DFT results

Within PBE, MgScIn5HfO12 (C2, No. 5) is found to have a mean Sc–neighbor distance (4 nearest neighbors) of 2.091 Å and a mean In–neighbor distance (4 nearest neighbors) of 2.094 Å.